Calculated properties

Within hybrid DFT (HSE06), Ge-site Sb in Ti4Co7Ge6 [Im-3m, #229] (16.7% Sb) is found to have an electronic density of states near the Fermi level (within about 0.4 eV) of 0.580 states/eV per atom. A neutral In self-interstitial in ZrPdIn5 [P4/mmm, #123] (28-atom cell) was studied in r²SCAN+SOC, where its electronic density of states near the Fermi level (within about 0.4 eV) equals 0.466 states/eV per atom.